Relaxed structures from a DFT study of Al(CH3)2Cl adsorbed on Al-terminated Al3Ta(110) precovered with 8.6 Cl per nm²

They can include metastable forms and reference structures, such as a clean host or a free molecule. Learned potentials proposed many of the starting structures, and made any amorphous part.

A slab (Al66Cl12Ta18), relaxed in rev-vdW-DF2 with the first 48 atoms held:
96
Lattice="10.8783 0 0 -2.7196 12.8247 0 0 0 25" pbc="T T F"
Al 1.36 2.138 6
Al 4.079 2.138 6
Al 6.799 2.138 6
Al 9.518 2.138 6
Al -1.36 6.412 6
Al 1.36 6.412 6
Al 4.079 6.412 6
Al 6.799 6.412 6
Al -1.36 10.687 6
Al 1.36 10.687 6
Al 4.079 10.687 6
Al 6.799 10.687 6
Al 0 0 7.36
Ta 2.72 0 7.36
Al 5.439 0 7.36
Ta 8.159 0 7.36
Ta 0 4.275 7.36
Al 2.72 4.275 7.36
Ta 5.439 4.275 7.36
Al 8.159 4.275 7.36
Al 0 8.55 7.36
Ta 2.72 8.55 7.36
Al 5.439 8.55 7.36
Ta 8.159 8.55 7.36
Al 1.36 2.138 8.72
Al 4.079 2.138 8.72
Al 6.799 2.138 8.72
Al 9.518 2.138 8.72
Al -1.36 6.412 8.72
Al 1.36 6.412 8.72
Al 4.079 6.412 8.72
Al 6.799 6.412 8.72
Al -1.36 10.687 8.72
Al 1.36 10.687 8.72
Al 4.079 10.687 8.72
Al 6.799 10.687 8.72
Ta 0 0 10.079
Al 2.72 0 10.079
Ta 5.439 0 10.079
Al 8.159 0 10.079
Al 0 4.275 10.079
Ta 2.72 4.275 10.079
Al 5.439 4.275 10.079
Ta 8.159 4.275 10.079
Ta 0 8.55 10.079
Al 2.72 8.55 10.079
Ta 5.439 8.55 10.079
Al 8.159 8.55 10.079
Al 6.787 2.148 11.376
Al 4.079 2.154 11.421
Al -1.349 6.439 11.433
Al 1.353 6.414 11.385
Al 4.079 6.382 11.426
Al 6.803 6.407 11.405
Al -1.35 10.675 11.415
Al 6.787 10.672 11.419
Al 1.369 2.199 11.595
Al 9.513 2.186 11.577
Al 1.369 10.634 11.574
Al 4.067 10.63 11.58
Ta -0.006 4.393 12.712
Ta 2.714 8.418 12.7
Ta 8.155 8.542 12.741
Al 5.441 0.02 12.849
Ta 5.456 4.307 12.793
Ta 0.002 12.813 12.831
Ta 5.44 12.802 12.85
Al 2.701 4.36 12.942
Al 8.194 4.361 12.885
Al 0.006 8.526 12.894
Al 5.422 8.527 12.936
Al 8.152 12.806 12.862
Al 7.085 2.172 13.938
Al 3.847 2.183 14.071
Al 1.352 6.435 14.105
Al 6.798 6.463 14.117
Al -1.366 10.586 14.097
Al 6.807 10.586 14.101
Al 4.078 6.469 14.23
Al 9.5 6.43 14.29
Cl -0.07 2.923 14.89
Cl 2.706 9.796 14.894
Al 1.117 11.637 14.92
Al 4.299 11.62 14.937
Al 1.525 1.066 14.952
Al 9.275 0.992 15.089
Cl 5.597 3.216 15.335
Cl 7.818 5.952 16.089
Cl 0.209 6.784 16.084
Cl 2.79 2.297 16.346
Cl -0.289 10.396 16.253
Cl 5.721 10.393 16.271
Cl 4.005 6.319 16.405
Cl 0.112 0.102 16.484
Cl 2.69 12.463 16.476
Cl 8.194 1.84 16.783

A slab (Al66Cl12Ta18), relaxed in rev-vdW-DF2 with the first 48 atoms held:
96
Lattice="10.8783 0 0 -2.7196 12.8247 0 0 0 25" pbc="T T F"
Al 1.36 2.138 6
Al 4.079 2.138 6
Al 6.799 2.138 6
Al 9.518 2.138 6
Al -1.36 6.412 6
Al 1.36 6.412 6
Al 4.079 6.412 6
Al 6.799 6.412 6
Al -1.36 10.687 6
Al 1.36 10.687 6
Al 4.079 10.687 6
Al 6.799 10.687 6
Al 0 0 7.36
Ta 2.72 0 7.36
Al 5.439 0 7.36
Ta 8.159 0 7.36
Ta 0 4.275 7.36
Al 2.72 4.275 7.36
Ta 5.439 4.275 7.36
Al 8.159 4.275 7.36
Al 0 8.55 7.36
Ta 2.72 8.55 7.36
Al 5.439 8.55 7.36
Ta 8.159 8.55 7.36
Al 1.36 2.138 8.72
Al 4.079 2.138 8.72
Al 6.799 2.138 8.72
Al 9.518 2.138 8.72
Al -1.36 6.412 8.72
Al 1.36 6.412 8.72
Al 4.079 6.412 8.72
Al 6.799 6.412 8.72
Al -1.36 10.687 8.72
Al 1.36 10.687 8.72
Al 4.079 10.687 8.72
Al 6.799 10.687 8.72
Ta 0 0 10.079
Al 2.72 0 10.079
Ta 5.439 0 10.079
Al 8.159 0 10.079
Al 0 4.275 10.079
Ta 2.72 4.275 10.079
Al 5.439 4.275 10.079
Ta 8.159 4.275 10.079
Ta 0 8.55 10.079
Al 2.72 8.55 10.079
Ta 5.439 8.55 10.079
Al 8.159 8.55 10.079
Al 6.809 2.145 11.413
Al 4.074 2.151 11.415
Al -1.363 6.439 11.423
Al 1.356 6.419 11.386
Al 4.072 6.386 11.441
Al 6.811 6.41 11.409
Al -1.372 10.675 11.374
Al 6.795 10.671 11.418
Al 1.36 2.206 11.588
Al 9.53 2.192 11.566
Al 1.358 10.645 11.582
Al 4.08 10.633 11.596
Ta 5.449 4.274 12.734
Ta -0.008 4.411 12.706
Ta 2.716 8.44 12.708
Ta 8.158 0.013 12.829
Ta 8.16 8.517 12.793
Ta 2.721 0.023 12.851
Al 5.432 0.021 12.859
Al 2.711 4.335 12.936
Al 8.176 4.278 12.892
Al 0.021 8.477 12.868
Al 8.16 12.804 12.851
Al 5.415 8.471 12.961
Al -1.093 10.657 13.94
Al 6.791 2.233 14.091
Al 4.079 2.251 14.103
Al 6.762 6.329 14.117
Al 1.371 6.436 14.112
Al 6.575 10.65 14.068
Al 4.079 6.412 14.264
Al 9.507 6.357 14.259
Al 1.585 1.19 14.945
Al 9.276 1.183 14.922
Cl 0.002 3.024 14.889
Cl 2.642 9.899 14.898
Al 4.238 11.746 14.941
Al 1.116 11.824 15.086
Cl 8.325 9.596 15.358
Cl 0.185 6.889 16.047
Cl 7.84 6.056 16.099
Cl 3.007 2.423 16.271
Cl 7.881 2.429 16.25
Cl 5.517 10.526 16.338
Cl 3.913 6.294 16.434
Cl -0.031 0.359 16.481
Cl 2.838 12.722 16.477
Cl 0.037 10.997 16.793

A slab (Al66Cl12Ta18), relaxed in rev-vdW-DF2 with the first 48 atoms held:
96
Lattice="10.8783 0 0 -2.7196 12.8247 0 0 0 25" pbc="T T F"
Al 1.36 2.138 6
Al 4.079 2.138 6
Al 6.799 2.138 6
Al 9.518 2.138 6
Al -1.36 6.412 6
Al 1.36 6.412 6
Al 4.079 6.412 6
Al 6.799 6.412 6
Al -1.36 10.687 6
Al 1.36 10.687 6
Al 4.079 10.687 6
Al 6.799 10.687 6
Al 0 0 7.36
Ta 2.72 0 7.36
Al 5.439 0 7.36
Ta 8.159 0 7.36
Ta 0 4.275 7.36
Al 2.72 4.275 7.36
Ta 5.439 4.275 7.36
Al 8.159 4.275 7.36
Al 0 8.55 7.36
Ta 2.72 8.55 7.36
Al 5.439 8.55 7.36
Ta 8.159 8.55 7.36
Al 1.36 2.138 8.72
Al 4.079 2.138 8.72
Al 6.799 2.138 8.72
Al 9.518 2.138 8.72
Al -1.36 6.412 8.72
Al 1.36 6.412 8.72
Al 4.079 6.412 8.72
Al 6.799 6.412 8.72
Al -1.36 10.687 8.72
Al 1.36 10.687 8.72
Al 4.079 10.687 8.72
Al 6.799 10.687 8.72
Ta 0 0 10.079
Al 2.72 0 10.079
Ta 5.439 0 10.079
Al 8.159 0 10.079
Al 0 4.275 10.079
Ta 2.72 4.275 10.079
Al 5.439 4.275 10.079
Ta 8.159 4.275 10.079
Ta 0 8.55 10.079
Al 2.72 8.55 10.079
Ta 5.439 8.55 10.079
Al 8.159 8.55 10.079
Al 4.092 2.148 11.376
Al 6.8 2.152 11.42
Al -1.347 6.44 11.406
Al 1.355 6.411 11.41
Al 4.075 6.382 11.393
Al 6.795 6.411 11.441
Al -1.351 10.676 11.414
Al 6.791 10.677 11.417
Al 1.365 2.185 11.574
Al 9.511 2.199 11.597
Al 1.368 10.632 11.569
Al 4.075 10.623 11.582
Ta 0 4.392 12.71
Ta 2.718 8.414 12.703
Ta 8.165 8.549 12.737
Al 5.44 0.018 12.85
Ta 5.435 4.304 12.793
Ta 0.001 12.803 12.845
Ta 5.44 12.81 12.834
Al 2.683 4.36 12.878
Al 0.023 8.519 12.899
Al 5.436 8.524 12.928
Al -2.713 12.806 12.86
Al 8.175 4.355 12.955
Al 3.796 2.175 13.94
Al 7.033 2.177 14.068
Al 4.098 6.442 14.108
Al 9.503 6.447 14.125
Al -1.352 10.577 14.1
Al 6.818 10.588 14.097
Al 6.819 6.487 14.244
Al 1.358 6.412 14.261
Cl 0.067 2.921 14.89
Cl 2.704 9.798 14.889
Al 1.138 11.649 14.944
Al 4.324 11.621 14.919
Al 9.35 1.063 14.956
Al 1.597 0.989 15.081
Cl 5.288 3.215 15.336
Cl 3.015 5.95 16.061
Cl -0.25 6.777 16.093
Cl 5.71 10.342 16.237
Cl -0.291 10.443 16.283
Cl 8.089 2.288 16.357
Cl 6.736 6.409 16.419
Cl 10.764 0.092 16.481
Cl 2.758 12.462 16.48
Cl 2.684 1.838 16.773

A slab (Al67C2Cl13H6Ta18), relaxed in rev-vdW-DF2 with the first 48 atoms held:
106
Lattice="10.8783 0 0 -2.7196 12.8247 0 0 0 30" pbc="T T F"
Al 1.36 2.138 6
Al 4.079 2.138 6
Al 6.799 2.138 6
Al 9.518 2.138 6
Al -1.36 6.412 6
Al 1.36 6.412 6
Al 4.079 6.412 6
Al 6.799 6.412 6
Al -1.36 10.687 6
Al 1.36 10.687 6
Al 4.079 10.687 6
Al 6.799 10.687 6
Al 0 0 7.36
Ta 2.72 0 7.36
Al 5.439 0 7.36
Ta 8.159 0 7.36
Ta 0 4.275 7.36
Al 2.72 4.275 7.36
Ta 5.439 4.275 7.36
Al 8.159 4.275 7.36
Al 0 8.55 7.36
Ta 2.72 8.55 7.36
Al 5.439 8.55 7.36
Ta 8.159 8.55 7.36
Al 1.36 2.138 8.72
Al 4.079 2.138 8.72
Al 6.799 2.138 8.72
Al 9.518 2.138 8.72
Al -1.36 6.412 8.72
Al 1.36 6.412 8.72
Al 4.079 6.412 8.72
Al 6.799 6.412 8.72
Al -1.36 10.687 8.72
Al 1.36 10.687 8.72
Al 4.079 10.687 8.72
Al 6.799 10.687 8.72
Ta 0 0 10.079
Al 2.72 0 10.079
Ta 5.439 0 10.079
Al 8.159 0 10.079
Al 0 4.275 10.079
Ta 2.72 4.275 10.079
Al 5.439 4.275 10.079
Ta 8.159 4.275 10.079
Ta 0 8.55 10.079
Al 2.72 8.55 10.079
Ta 5.439 8.55 10.079
Al 8.159 8.55 10.079
Al 4.084 2.155 11.421
Al 6.791 2.151 11.409
Al -1.353 6.437 11.435
Al 1.352 6.413 11.385
Al 4.079 6.387 11.415
Al 6.8 6.408 11.407
Al -1.35 10.671 11.415
Al 6.786 10.67 11.418
Al 1.37 2.195 11.591
Al 9.515 2.184 11.574
Al 1.371 10.634 11.572
Al 4.067 10.631 11.577
Ta -0.009 4.39 12.71
Ta 2.714 8.421 12.697
Ta 8.155 8.539 12.74
Ta 5.445 4.314 12.796
Ta 0.002 12.804 12.828
Ta 5.44 12.801 12.839
Al 5.442 0.026 12.851
Al 8.188 4.344 12.89
Al 2.695 4.356 12.943
Al 0.005 8.524 12.893
Al 5.423 8.53 12.928
Al 8.157 12.793 12.85
Al 7.102 2.167 14.022
Al 3.813 2.167 14.062
Al 1.352 6.433 14.097
Al 6.798 6.463 14.12
Al -1.363 10.578 14.099
Al 6.809 10.583 14.1
Al 4.076 6.467 14.19
Al 9.501 6.421 14.296
Cl -0.021 2.924 14.878
Cl 2.704 9.798 14.893
Al 1.125 11.638 14.924
Al 4.306 11.622 14.929
Al 1.528 1.027 14.968
Al 9.326 0.993 15.024
Cl 5.501 3.244 15.289
Cl 7.839 5.944 16.082
Cl 0.225 6.798 16.079
Cl -0.292 10.422 16.266
Cl 5.72 10.391 16.267
Cl 2.792 2.179 16.399
Cl 4.181 6.666 16.438
Cl 0.041 0.12 16.502
Cl 8.134 2.047 16.544
Cl 2.712 12.471 16.47
H 1.826 4.59 17.922
Cl 5.359 3.841 18.556
C 2.154 5.136 18.82
Al 4.064 5.563 18.78
H 1.534 6.042 18.905
H 5.921 7.281 19.253
H 4.321 8.018 19.526
H 1.926 4.496 19.688
C 4.911 7.096 19.652
H 5.017 6.918 20.735

A slab (Al67C2Cl13H6Ta18), relaxed in rev-vdW-DF2 with the first 48 atoms held:
106
Lattice="10.8783 0 0 -2.7196 12.8247 0 0 0 30" pbc="T T F"
Al 1.36 2.138 6
Al 4.079 2.138 6
Al 6.799 2.138 6
Al 9.518 2.138 6
Al -1.36 6.412 6
Al 1.36 6.412 6
Al 4.079 6.412 6
Al 6.799 6.412 6
Al -1.36 10.687 6
Al 1.36 10.687 6
Al 4.079 10.687 6
Al 6.799 10.687 6
Al 0 0 7.36
Ta 2.72 0 7.36
Al 5.439 0 7.36
Ta 8.159 0 7.36
Ta 0 4.275 7.36
Al 2.72 4.275 7.36
Ta 5.439 4.275 7.36
Al 8.159 4.275 7.36
Al 0 8.55 7.36
Ta 2.72 8.55 7.36
Al 5.439 8.55 7.36
Ta 8.159 8.55 7.36
Al 1.36 2.138 8.72
Al 4.079 2.138 8.72
Al 6.799 2.138 8.72
Al 9.518 2.138 8.72
Al -1.36 6.412 8.72
Al 1.36 6.412 8.72
Al 4.079 6.412 8.72
Al 6.799 6.412 8.72
Al -1.36 10.687 8.72
Al 1.36 10.687 8.72
Al 4.079 10.687 8.72
Al 6.799 10.687 8.72
Ta 0 0 10.079
Al 2.72 0 10.079
Ta 5.439 0 10.079
Al 8.159 0 10.079
Al 0 4.275 10.079
Ta 2.72 4.275 10.079
Al 5.439 4.275 10.079
Ta 8.159 4.275 10.079
Ta 0 8.55 10.079
Al 2.72 8.55 10.079
Ta 5.439 8.55 10.079
Al 8.159 8.55 10.079
Al 6.785 2.15 11.362
Al 4.071 2.151 11.418
Al -1.342 6.444 11.417
Al 1.368 6.407 11.42
Al 4.076 6.38 11.432
Al 6.787 6.419 11.415
Al -1.349 10.678 11.407
Al 6.79 10.681 11.412
Al 1.358 2.188 11.587
Al 9.511 2.192 11.594
Al 1.368 10.621 11.579
Al 4.068 10.629 11.578
Ta 0.002 4.388 12.71
Ta 2.727 8.405 12.717
Ta 8.156 8.566 12.732
Al 5.44 0.026 12.849
Ta 5.449 4.308 12.802
Ta 0.001 12.809 12.817
Al 2.695 4.326 12.918
Al 8.19 4.359 12.935
Al 0.022 8.515 12.904
Al 5.424 8.547 12.89
Ta 5.441 12.804 12.854
Al 8.151 12.812 12.854
Al 7.051 2.169 13.906
Al 3.88 2.178 14.082
Al 9.492 6.445 14.144
Al 6.848 6.496 14.125
Al -1.358 10.592 14.086
Al 6.801 10.588 14.102
Al 1.326 6.393 14.261
Al 4.119 6.463 14.265
Al 1.534 1.056 14.935
Cl -0.082 2.921 14.917
Cl 2.723 9.797 14.902
Al 1.119 11.64 14.913
Al 4.298 11.631 14.945
Al 9.293 1.006 15.081
Cl 5.677 3.238 15.397
Cl 2.753 5.791 16.047
Cl -0.353 6.848 16.112
Cl 5.809 6.9 16.088
Cl -0.279 10.397 16.241
Cl 2.861 2.247 16.302
Cl 5.738 10.454 16.288
Cl 0.144 0.083 16.458
Cl 2.68 12.463 16.479
H 8.299 4.838 16.766
Cl 8.203 1.587 16.958
C 8.058 4.81 17.843
H 6.965 4.71 17.939
H 8.34 5.79 18.26
Cl 0.254 3.327 18.452
Al 8.994 3.328 18.718
H 7.246 2.158 20.206
C 8.33 2.345 20.27
H 8.836 1.375 20.387
H 8.508 2.916 21.196

A slab (Al67C2Cl13H6Ta18), relaxed in rev-vdW-DF2 with the first 48 atoms held:
106
Lattice="10.8783 0 0 -2.7196 12.8247 0 0 0 30" pbc="T T F"
Al 1.36 2.138 6
Al 4.079 2.138 6
Al 6.799 2.138 6
Al 9.518 2.138 6
Al -1.36 6.412 6
Al 1.36 6.412 6
Al 4.079 6.412 6
Al 6.799 6.412 6
Al -1.36 10.687 6
Al 1.36 10.687 6
Al 4.079 10.687 6
Al 6.799 10.687 6
Al 0 0 7.36
Ta 2.72 0 7.36
Al 5.439 0 7.36
Ta 8.159 0 7.36
Ta 0 4.275 7.36
Al 2.72 4.275 7.36
Ta 5.439 4.275 7.36
Al 8.159 4.275 7.36
Al 0 8.55 7.36
Ta 2.72 8.55 7.36
Al 5.439 8.55 7.36
Ta 8.159 8.55 7.36
Al 1.36 2.138 8.72
Al 4.079 2.138 8.72
Al 6.799 2.138 8.72
Al 9.518 2.138 8.72
Al -1.36 6.412 8.72
Al 1.36 6.412 8.72
Al 4.079 6.412 8.72
Al 6.799 6.412 8.72
Al -1.36 10.687 8.72
Al 1.36 10.687 8.72
Al 4.079 10.687 8.72
Al 6.799 10.687 8.72
Ta 0 0 10.079
Al 2.72 0 10.079
Ta 5.439 0 10.079
Al 8.159 0 10.079
Al 0 4.275 10.079
Ta 2.72 4.275 10.079
Al 5.439 4.275 10.079
Ta 8.159 4.275 10.079
Ta 0 8.55 10.079
Al 2.72 8.55 10.079
Ta 5.439 8.55 10.079
Al 8.159 8.55 10.079
Al 6.8 2.147 11.41
Al 4.074 2.153 11.41
Al 1.359 6.413 11.36
Al 4.086 6.38 11.443
Al 9.51 6.43 11.421
Al 6.815 10.672 11.372
Al 6.812 6.41 11.467
Al -1.359 10.682 11.45
Al 1.372 2.207 11.603
Al 9.529 2.187 11.559
Al 1.346 10.639 11.611
Al 4.076 10.642 11.553
Ta 0.001 4.401 12.702
Ta 2.745 8.434 12.694
Ta 8.133 0.003 12.805
Al 10.87 0.009 12.835
Al 0.05 8.453 12.834
Al 5.45 8.503 12.846
Ta 8.192 8.519 12.786
Ta 2.711 0.042 12.916
Ta 5.44 4.296 12.885
Al 8.19 4.257 12.895
Al 2.702 4.38 12.885
Al 2.695 12.754 12.909
Al 6.595 10.68 13.946
Al 3.944 2.227 14.043
Al 6.755 2.193 14.077
Al 1.357 6.442 14.051
Al -0.863 10.579 14.079
Al -1.302 6.345 14.242
Al 6.865 6.435 14.283
Al 4.036 6.559 14.284
Al 9.219 1.215 14.847
Cl -0.019 2.99 14.908
Cl 2.994 9.771 14.859
Al 4.321 11.666 15.009
Al 1.461 0.969 15.124
Cl 8.185 9.734 15.294
Al 0.976 12.16 15.356
Al 4.9 4.542 15.72
Cl 8.305 5.606 16.02
Cl 0.275 6.922 16.032
Cl 5.843 7.6 15.953
Cl 3.059 3.066 16.08
Cl 7.806 2.338 16.217
Cl 0.249 10.149 16.152
C 3.378 6.126 16.278
H 3.147 7.206 16.317
H 2.438 5.58 16.402
Cl 10.487 0.308 16.471
Cl 2.845 12.664 16.534
Cl 5.496 10.846 16.679
Cl 2.524 0.293 17.141
H 3.968 5.998 17.199
C 5.611 4.161 17.529
H 5.76 3.082 17.675
H 6.542 4.679 17.79
H 4.834 4.469 18.249

A slab (Al67C2Cl13H6Ta18), relaxed in rev-vdW-DF2 with the first 48 atoms held:
106
Lattice="10.8783 0 0 -2.7196 12.8247 0 0 0 30" pbc="T T F"
Al 1.36 2.138 6
Al 4.079 2.138 6
Al 6.799 2.138 6
Al 9.518 2.138 6
Al -1.36 6.412 6
Al 1.36 6.412 6
Al 4.079 6.412 6
Al 6.799 6.412 6
Al -1.36 10.687 6
Al 1.36 10.687 6
Al 4.079 10.687 6
Al 6.799 10.687 6
Al 0 0 7.36
Ta 2.72 0 7.36
Al 5.439 0 7.36
Ta 8.159 0 7.36
Ta 0 4.275 7.36
Al 2.72 4.275 7.36
Ta 5.439 4.275 7.36
Al 8.159 4.275 7.36
Al 0 8.55 7.36
Ta 2.72 8.55 7.36
Al 5.439 8.55 7.36
Ta 8.159 8.55 7.36
Al 1.36 2.138 8.72
Al 4.079 2.138 8.72
Al 6.799 2.138 8.72
Al 9.518 2.138 8.72
Al -1.36 6.412 8.72
Al 1.36 6.412 8.72
Al 4.079 6.412 8.72
Al 6.799 6.412 8.72
Al -1.36 10.687 8.72
Al 1.36 10.687 8.72
Al 4.079 10.687 8.72
Al 6.799 10.687 8.72
Ta 0 0 10.079
Al 2.72 0 10.079
Ta 5.439 0 10.079
Al 8.159 0 10.079
Al 0 4.275 10.079
Ta 2.72 4.275 10.079
Al 5.439 4.275 10.079
Ta 8.159 4.275 10.079
Ta 0 8.55 10.079
Al 2.72 8.55 10.079
Ta 5.439 8.55 10.079
Al 8.159 8.55 10.079
Al 6.799 2.095 11.384
Al -1.361 6.438 11.418
Al 1.369 6.431 11.413
Al 4.092 6.403 11.418
Al 4.073 10.651 11.44
Al 6.823 10.682 11.4
Al 4.068 2.094 11.465
Al -1.351 10.713 11.465
Al 1.358 10.671 11.475
Al 9.511 2.143 11.558
Al 1.368 2.163 11.603
Al 6.818 6.404 11.563
Ta 5.491 4.169 12.734
Ta -0.011 4.346 12.673
Ta 8.199 8.607 12.73
Al 8.185 4.281 12.846
Al 5.472 8.476 12.834
Ta 2.764 8.552 12.798
Ta 5.423 12.732 12.78
Al 2.743 4.306 12.908
Al 0.025 8.446 12.879
Al 2.702 12.766 12.879
Al -0.012 0.065 12.959
Ta -0.03 12.808 13.048
Al 6.879 2.043 14.023
Al -1.331 6.29 14.13
Al 1.327 6.283 14.111
Al 4.397 6.282 14.088
Al 6.802 10.539 14.093
Al 4.167 2.206 14.235
Al -1.378 10.549 14.191
Al 4.131 10.647 14.203
Al 1.393 10.634 14.256
Cl -0.301 2.991 14.838
Al 1.532 1.702 14.906
Al 6.471 4.774 15.116
Cl 7.858 7.386 15.086
Al 8.808 0.405 15.185
Cl 2.77 7.644 15.339
Cl 2.84 3.437 15.807
Cl 0.126 9.466 15.845
Cl 5.662 9.726 15.932
Cl 5.615 1.671 16.037
Cl 2.871 11.194 16.033
Cl -0.025 6.208 16.083
Al -0.38 12.432 16.181
Cl 8.475 11.195 16.336
Cl 5.131 6.002 16.447
Cl 7.978 4.138 16.516
C 1.281 1.296 17.044
H 0.603 2.159 16.974
Cl 8.748 0.61 17.282
H 0.692 0.554 17.598
H 2.12 1.634 17.667
C 0.557 12.077 17.88
H 1.012 11.085 17.962
H 4.052 0.01 18.073
H -0.21 12.168 18.667

A slab (Al66Cl12Ta18), relaxed in rev-vdW-DF2 with the first 48 atoms held:
96
Lattice="10.8783 0 0 -2.7196 12.8247 0 0 0 30" pbc="T T F"
Al 1.36 2.138 6
Al 4.079 2.138 6
Al 6.799 2.138 6
Al 9.518 2.138 6
Al -1.36 6.412 6
Al 1.36 6.412 6
Al 4.079 6.412 6
Al 6.799 6.412 6
Al -1.36 10.687 6
Al 1.36 10.687 6
Al 4.079 10.687 6
Al 6.799 10.687 6
Al 0 0 7.36
Ta 2.72 0 7.36
Al 5.439 0 7.36
Ta 8.159 0 7.36
Ta 0 4.275 7.36
Al 2.72 4.275 7.36
Ta 5.439 4.275 7.36
Al 8.159 4.275 7.36
Al 0 8.55 7.36
Ta 2.72 8.55 7.36
Al 5.439 8.55 7.36
Ta 8.159 8.55 7.36
Al 1.36 2.138 8.72
Al 4.079 2.138 8.72
Al 6.799 2.138 8.72
Al 9.518 2.138 8.72
Al -1.36 6.412 8.72
Al 1.36 6.412 8.72
Al 4.079 6.412 8.72
Al 6.799 6.412 8.72
Al -1.36 10.687 8.72
Al 1.36 10.687 8.72
Al 4.079 10.687 8.72
Al 6.799 10.687 8.72
Ta 0 0 10.079
Al 2.72 0 10.079
Ta 5.439 0 10.079
Al 8.159 0 10.079
Al 0 4.275 10.079
Ta 2.72 4.275 10.079
Al 5.439 4.275 10.079
Ta 8.159 4.275 10.079
Ta 0 8.55 10.079
Al 2.72 8.55 10.079
Ta 5.439 8.55 10.079
Al 8.159 8.55 10.079
Al 6.806 2.147 11.418
Al 4.066 2.155 11.418
Al 1.361 6.416 11.421
Al 4.078 6.393 11.4
Al 6.806 6.412 11.443
Al 9.512 6.437 11.39
Al -1.354 10.669 11.419
Al 6.813 10.674 11.373
Al 1.352 2.2 11.583
Al 9.532 2.184 11.573
Al 1.36 10.63 11.598
Al 4.08 10.643 11.584
Ta 5.445 4.286 12.745
Ta -0.013 4.406 12.698
Ta 2.729 8.435 12.71
Ta 2.719 0.014 12.832
Ta 8.15 8.514 12.798
Al 8.158 12.804 12.85
Al 5.446 0.015 12.863
Ta 8.157 0.018 12.852
Al 2.702 4.331 12.944
Al 8.168 4.268 12.882
Al 5.419 8.468 12.868
Al 0.027 8.463 12.95
Al 6.529 10.654 13.933
Al 4.09 2.234 14.093
Al 6.794 2.236 14.108
Al 9.517 6.348 14.1
Al 4.073 6.421 14.122
Al -1.151 10.648 14.071
Al 6.774 6.317 14.297
Al 1.365 6.411 14.25
Al 1.601 1.208 14.915
Al 9.296 1.183 14.947
Cl -0.02 3.028 14.894
Cl 2.804 9.897 14.906
Al 1.193 11.74 14.941
Al 4.324 11.824 15.098
Cl 7.962 9.59 15.369
Cl 8.412 6.008 16.083
Cl 5.203 6.908 16.073
Cl 2.992 2.491 16.23
Cl 7.854 2.377 16.288
Cl -0.09 10.491 16.312
Cl 1.339 6.402 16.431
Cl 0.044 0.365 16.479
Cl 2.573 12.719 16.48
Cl 5.394 11.053 16.832
